LiBC (space group P63/mmc) was studied in HSE, where its computed VBM–CBM gap equals 1.62 eV.